First-principles data

We ran RPBE//rev-vdW-DF2 on Ru(CH3C(CH2)CH3)Cl(CO)3 on the Al termination of RuAl(100) (remark: the same calculation in rev-vdW-DF2 missed its lab check) and found that its energy of formation from Ru(s), CH4(g), H2O(g), HCl(g) and H2(g) is 8.26 eV.
When an O vacancy near the SiO2/strained-Si0.75Ge0.25(110) interface, strain set by Si (5.5 Å inside amorphous SiO2 from interface 2, site coordinated by 2 Si, Fermi level at the valence band maximum of Si0.75Ge0.25, relative to O2 molecules) is calculated with DFT-HSE06 (remark: one site in one model; not checked against measurements), the defect formation energy in charge state +1 is 7.71 eV and the defect formation energy in charge state 0 is 6.03 eV.
We ran r2SCAN+rVV10//rev-vdW-DF2 on cyclo[CCHCHCHCH]* on Co/Si-terminated CoSi2(110) (remark: the same calculation in rev-vdW-DF2 missed its lab check) and found that its ΔE_form (ref. CH4(g) and H2(g)) is 6.15 eV.
We ran DFT-r2SCAN on oxygen interstitial (O_i) in amorphous In-Ga oxide with In:Ga = 1:5 (at a site where it rests at charge 0 as a peroxide ion, with O bonded to Ga at 1.94 Å, Ga at 1.95 Å, and O bonded to Ga at 1.94 Å, Fermi level at the conduction band minimum, against ½O2) (remark: a learned potential made the glass; not checked against measurements, and a related check on crystals missed; one site in one model; includes a lasting rearrangement of the glass) and found that its formation energy in charge state -2 is -1.24 eV.
We ran optB88-vdW//rev-vdW-DF2 on H_ad on Cp/Mo(110) with a Cp surface density of 1.7 nm⁻² (supercell area of 1.75 nm²) (remark: the same calculation in rev-vdW-DF2 missed its lab check on clean surfaces) and found that its E_form (ref. H2(g)) is -0.65 eV.
When CH3CH adsorbed on the Al/Rh-terminated RhAl(110) surface is calculated with optB88-vdW//rev-vdW-DF2 (remark: the same calculation in rev-vdW-DF2 missed its lab check), the ΔE_form (ref. CH4(g) and H2(g)) is 1.90 eV.
We ran rev-vdW-DF2 on atomic Si adsorbed on Si-terminated NbSi2(10-12) (remark: this method missed its lab check) and found that its ΔE_form (ref. SiH4(g) and H2(g)) is -0.33 eV.
We ran rev-vdW-DF2 on cyclo[C(C(CH3)2)CHCHC(CH3)CHCH] adsorbate on the (10-11) surface of ruthenium (remark: this method missed its lab check) and found that its ΔE_form (ref. CH4(g) and H2(g)) is 5.75 eV.
We ran HISS on substitutional F at the O site in a-InGaZnO with In:Ga:Zn = 1:3:6 (site-averaged, E_F at the CBM, relative to ½F2 and ½O2) (remark: a learned potential made the glass; not checked against measurements) and found that its formation energy in charge state +1 is -0.16 eV.
When ring-C6 adsorbed on Ru/Si-terminated CsCl-type RuSi(110) (ring-C6: a ring of bare carbon atoms) is calculated with RPBE//rev-vdW-DF2 (remark: the same calculation in rev-vdW-DF2 missed its lab check; the surface itself rearranges), the ΔE_form (ref. CH4(g) and H2(g)) is 13.75 eV.
When CH3C(O)O adsorbed on Ni(111) is calculated with RPBE//rev-vdW-DF2 (remark: the same calculation in rev-vdW-DF2 missed its lab check), the formation energy (gas-phase references: CH4, H2O, H2) is 2.45 eV.
We ran DFT-r2SCAN on the chlorine-on-oxygen substitutional defect in InGaZnO4 (amorphous, low density, 4.75 g/cm³) (Fermi level at E_c, reference states 1/2 Cl2 and 1/2 O2, first shell of the O site before defect formation: Ga 1.88 Å, Zn 2.01 Å, In 2.26 Å, In 2.45 Å) (remark: a learned potential made the glass; not checked against measurements; one site in one model) and found that its formation energy in charge state +1 is 1.74 eV and its formation energy in charge state -1 is 2.01 eV.
When SiF2CH3 adsorbed on the Co/Si-terminated CoSi(100) surface is calculated with r2SCAN+rVV10//rev-vdW-DF2 (remark: the same calculation in rev-vdW-DF2 missed its lab check; the slab's lower magnetic state isn't used), the reaction energy of formation from gaseous CH4, SiH4, HF and H2 is -3.58 eV.
When O_i near the interfaces of HfO2 with a SiO2 interlayer on Si(110) (0.7 Å into the amorphous SiO2 from interface 3, the second interface of SiO2 with HfO2, bonded to 1 Hf + 1 O at charge 0, bonded to 3 Hf at charge -2, Fermi level at the VBM of Si, against O2 molecules) is calculated with HISS (remark: one site in one model; a lower state of another sort isn't counted; not checked against measurements), the defect formation energy in charge state 0 is 1.91 eV and the defect formation energy in charge state -1 is 0.88 eV.
We ran RPBE//rev-vdW-DF2 on CHC on Si-terminated MnP-type RhSi(011), axes b < a < c (remark: the same calculation in rev-vdW-DF2 missed its lab check) and found that its ΔE_form (ref. CH4(g) and H2(g)) is 3.91 eV.
When fluorine interstitial (F_i) in amorphous Ga-Zn oxide with Ga:Zn = 1:5 (at a site where it rests at charge -1 as a fluoride ion, with F bonded to Zn at 2.09 Å, Zn at 2.20 Å, Zn at 2.31 Å, Zn at 2.42 Å, Fermi level at the conduction band minimum, against ½F2) is calculated with DD-PBE0 (remark: a learned potential made the glass; not checked against measurements; one site in one model), the formation energy in charge state -1 is -4.15 eV.
When Ir(CH3NC(CH2)NCH3) adsorbed on Si-terminated IrSi(011) (axes b < a < c) is calculated with optB88-vdW//rev-vdW-DF2 (remark: the same calculation in rev-vdW-DF2 missed its lab check), the energy of formation from Ir(s), CH4(g), NH3(g) and H2(g) is 3.72 eV.
When substitutional N at the O site in a-InGaZnO with In:Ga:Zn = 2:1:1 (O site, originally CN = 3 with r(O–Ga) = 1.86, 1.90 Å and r(O–In) = 2.05 Å, E_C − E_F = 0, w.r.t. ½N2 and ½O2) is calculated with DFT-HSE06 (remark: a learned potential made the glass; not checked against measurements, and a related check on crystals missed; one site in one model), the formation energy in charge state +1 is 5.51 eV and the formation energy in charge state -1 is 4.12 eV.
We ran HISS on interstitial O in amorphous Ga2O3 (at a site where it rests at charge 0 as a peroxide ion, with O bonded to Ga at 1.86 Å, Ga at 2.16 Å, and O bonded to Ga at 1.90 Å, Ga at 2.16 Å, Fermi level at the conduction band minimum, against ½O2) (remark: a learned potential made the glass; not checked against measurements, and a related check on crystals missed; a single hole may be bound too weakly; one site in one model) and found that its formation energy in charge state -1 is -0.21 eV.
We ran DD-PBE0 on interstitial O in amorphous In-Ga-Zn-O with an In:Ga:Zn atomic ratio of 3:2:1 (site forming a peroxide in charge state 0, one O bonded to Ga (1.86 Å) and In (2.18 Å), the other to Ga (2.16 Å) and In (2.17 Å), Fermi level at the CBM, relative to ½O2) (remark: a learned potential made the glass; not checked against measurements, and a related check on crystals missed; a single hole may be bound too weakly; one site in one model; includes a lasting rearrangement of the glass) and found that its formation energy in charge state -1 is 0.04 eV.
We ran rev-vdW-DF2 on iPr-amd adsorbed on Ni/Si-terminated NiSi(111) (iPr-amd: N,N'-diisopropylacetamidinate) (remark: this method missed its lab check) and found that its formation energy (gas-phase references: CH4, NH3, H2) is 4.59 eV.
When BF adsorbed on Ir(211) is calculated with rev-vdW-DF2 (remark: this method missed its lab check), the formation energy (gas-phase references: BH3, HF, H2) is -3.53 eV.
We ran DFT-r2SCAN on interstitial Cl in amorphous In-Ga-Zn-O with an In:Ga:Zn atomic ratio of 2:1:2 (at a site where it rests at charge -1 as a chloride ion, with Cl bonded to Zn at 2.53 Å, In at 2.57 Å, Zn at 2.66 Å, Fermi level at the conduction band minimum, against ½Cl2) (remark: a learned potential made the glass; not checked against measurements; one site in one model) and found that its formation energy in charge state -1 is -0.48 eV.
We ran HISS on substitutional N at the O site in a-InGaZnO with In:Ga:Zn = 1:4:1 (O site with initial bond lengths O–Ga 1.82, 2.03, 2.18 Å and O–In 2.34 Å, Fermi level at the CBM, chemical potentials from ½N2 and ½O2) (remark: a learned potential made the glass; not checked against measurements, and a related check on crystals missed; one site in one model) and found that its formation energy in charge state +1 is 6.93 eV and its formation energy in charge state -1 is 3.12 eV.